Q: What does DFT (r2SCAN) give for hcp Cu?
A: The elastic stiffness constant C11 is 244 GPa, the elastic stiffness constant C12 is 144 GPa, the elastic stiffness constant C13 is 100 GPa, the elastic stiffness constant C33 is 287 GPa and the elastic stiffness constant C44 is 46.0 GPa.

Q: What does DFT (r2SCAN) give for La3Cu2S6 in I4/mmm?
A: The plasma energy is 2.75 eV, the vF,rms is 8.25 ×10⁵ m/s, the figure of merit ρ0λ is 54.7 ×10⁻¹⁶ Ω m², the ωp,min is 0.17 eV, the highest plasma frequency ωp in any direction is 3.37 eV and the ρλ product along the best axis is 36.7 ×10⁻¹⁶ Ω m².